First-principles data

Within HSE06, CuZn2GaTe4 (space group P-42m, No. 111) is found to have a total magnetic moment per atom of 0.00 μ_B/atom.
perovskite KNiF3 was studied in r2SCAN+U, where its total magnetic moment per atom equals 0.00 μ_B/atom.
Within r2SCAN+rVV10, ordered AuBr0.5Cl0.5 (space group Cmm2, No. 35) is found to have a total magnetic moment per atom of 0.00 μ_B/atom.
Within r²SCAN, BaPdBi (space group P63/mmc, No. 194) is found to have a total magnetic moment per atom of 0.00 μ_B/atom.
RbAuBr4 (space group P21/c, No. 14) was studied in r2SCAN+rVV10, where its total magnetic moment per atom equals 0.00 μ_B/atom.
Within r²SCAN, LiY2AgO4 (space group C2, No. 5) is found to have a total magnetic moment per atom of 0.00 μ_B/atom.
Within r²SCAN, KAuO2 (space group Pmmm) is found to have a total magnetic moment per atom of 0.00 μ_B/atom.
Zr5Ga3H (space group P63/mcm, No. 193) was studied in r²SCAN, where its total magnetic moment per atom equals 0.00 μ_B/atom.
Sc3Al2C2O2N (space group R-3m) was studied in r²SCAN, where its total magnetic moment per atom equals 0.00 μ_B/atom.
Within r²SCAN, Lu5Pt3 (space group P63/mcm, No. 193) is found to have a total magnetic moment per atom of 0.00 μ_B/atom.
Within r²SCAN, Nb3Co3Ni17P6 (space group R3m, No. 160) is found to have a total magnetic moment per atom of 0.00 μ_B/atom.
Within r²SCAN, Y2O2(CN2) (space group P-3m1, No. 164) is found to have a total magnetic moment per atom of 0.00 μ_B/atom.
Sr3In2 (space group I4/mmm, No. 139) was studied in r²SCAN, where its total magnetic moment per atom equals 0.00 μ_B/atom.
Rb2AgRhF6 (space group Fm-3m, No. 225) was studied in r2SCAN+rVV10, where its total magnetic moment per atom equals 0.00 μ_B/atom.
Within r²SCAN, LaLu5Ru2Rh2 (space group Cm, No. 8) is found to have a total magnetic moment per atom of 0.00 μ_B/atom.
Within r²SCAN, LiIr (space group P-6m2, No. 187) is found to have a total magnetic moment per atom of 0.00 μ_B/atom.
Within r²SCAN, Lu2PdO4 (space group Cmce, No. 64) is found to have a total magnetic moment per atom of 0.00 μ_B/atom.
NaBeSb (space group P63/mmc, No. 194) was studied in HSE06, where its total magnetic moment per atom equals 0.00 μ_B/atom.
CsLuO2 (space group R-3m, No. 166) was studied in r²SCAN, where its total magnetic moment per atom equals 0.00 μ_B/atom.
K2CdSiTe4 (space group C2, No. 5) was studied in r2SCAN+rVV10, where its total magnetic moment per atom equals 0.00 μ_B/atom.
Within HSE06, α-MnS (space group Fm-3m) is found to have a total magnetic moment per atom of 0.00 μ_B/atom.
Within GGA-PBEsol, Li2V8Au3H7 (space group Cmme, No. 67) is found to have a total magnetic moment per atom of 0.00 μ_B/atom.
Within r²SCAN, SrAgBi2O6 (space group Cmmm, No. 65) is found to have a total magnetic moment per atom of 0.00 μ_B/atom.
Tl2I3Br (space group C2/m) was studied in r2SCAN+rVV10, where its total magnetic moment per atom equals 0.00 μ_B/atom.